Simulation summary

crystal; symmetry; system; method; remark; result
Ir₂PdMg₃; Cmmm, no. 65; -; r2SCAN meta-GGA; -; V/N 15.0 Å³ per atom
BaCu₂O₂; I4₁/amd, no. 141; +4.5% shear strain between [100] and [001]; sX-LDA; -; calculated band gap Eg 2.96 eV
BeCuAlSe₃; Cm, no. 8; -; MVS; -; calculated min. direct gap 1.995 eV
NbP₂; C2/m, no. 12; -; MS0; -; V/N 16.0 Å³ per atom
BaAg₂SiTeS₂Se; Cm, no. 8; -; SevenNet-0 (machine-learned potential); doubtful: the cell and its end members may not have kept one structure; alloy formation enthalpy from the Cm parent compounds BaAg₂SiS₃Se and BaAg₂SiTe₃Se 6.383 meV atom⁻¹
InTe-II; -; +2.4% biaxial strain in the (111) plane; MACE-MPA-0 (machine-learned potential); without LO-TO splitting; highest optical phonon frequency at Γ 63 cm^-1
Mg₄ZnS₃Se₂; R3m, no. 160; +0.5% biaxial strain in the (0001) plane; SCAN0; -; calculated min. direct gap 4.258 eV
TaNb₂N₅; Cmc2₁, no. 36; -; PET-OMat-S (machine-learned potential); -; V/N 13.2 Å³ per atom
PbGe₂Si₅; I-42m, no. 121; -; GFN1-xTB (tight binding); without LO-TO splitting; highest optical phonon frequency at Γ 428 cm^-1
MgZn₃Se₄; P-43m, no. 215; -; r2SCAN-L; -; E_form -0.93 eV/atom
Ti₄C₅; I4/m, no. 87; -; PBEsol+DMFT; -; "maximum PM-phase persistent d-shell moment 0.052 μ_B; largest instantaneous d-electron local moment 1.474 μ_B; ratio of the quasiparticle effective mass to the band mass 1.021"
TiGe; Cmcm, no. 63; -; HSE06 hybrid DFT; -; "N(E) within ~0.4 eV of EF 0.320 states/eV per atom; highest Gamma-point phonon wavenumber of the calculated cell 321.7 cm^-1"
WTiC2; R-3m; -; DFT-LDA; -; "N(E) within ~0.2 eV of EF 0.304 states/eV per atom; mean carrier speed at the Fermi energy 6.141 10⁵ m/s"
In₅AlP₄Sb₂; P3m1, no. 156; +1.5% uniaxial strain along [1-100]; r2SCAN meta-GGA; -; lowest ω_opt(Γ) (< 0 if imaginary) 26.75 cm^-1
Sb₂S₂Se; R-3m, no. 166; at 3 GPa; optPBE-vdW; -; lowest ω_opt(Γ) (< 0 if imaginary) 59.23 cm^-1
ScPtAs; F-43m; -; MACE-MPA-0 (machine-learned potential); -; "vL (polycrystal) 4.271 km/s; shear sound speed (polycrystalline) 1.915 km/s; Debye temperature ΘD from the average sound velocity 239.6 K"
MgMoO₄; I4₁/amd, no. 141; -; r2SCAN+rVV10; doubtful; reciprocal of the direction-averaged inverse hole effective mass 4.237 m_0
AlB2N3; Imm2; at 5 GPa; PBEsol on HSE06 bands + spin-orbit coupling; -; "electron mobility averaged over all directions at 300 K 715.5 cm²/Vs; Tr(μh)/3 at T = 300 K 162.5 cm²/Vs"
Ga₄BAs₅; I-4m2, no. 119; -1% uniaxial strain along [100]; HSE06 hybrid DFT; -; "cell parameter along the c axis 28.03 Å; theoretical density 5.312 g/cc; mean nearest-neighbour (NN) spacing 2.360 Å; smallest first-neighbour distance of boron 2.216 Å; longest B bond length in the first coordination shell 2.232 Å; mean lateral strain ε_lat 0.203 %"
ScInN₂; P4/nmm, no. 129; +1.5% biaxial strain in the (001) plane; mTASK; -; calculated band gap Eg 1.44 eV
Cd₂HfO₄; C2/m, no. 12; -; r2SCANh; -; calculated band gap Eg 3.10 eV
MnP-type IrSi; Pnma, no. 62; -; HSE06 hybrid DFT; doubtful: the average over energy may be far from the value at the Fermi level itself, and can even change the other way; N(E) within ~0.2 eV of EF 0.240 states/eV per atom
Nb₄CN₃; Cmm2, no. 35; -; PET-OMat-S (machine-learned potential); -; E_form -0.95 eV/atom
TiPtO₄; I4₁md, no. 109; -; SG4; -; effective mass of electrons 0.94 m_0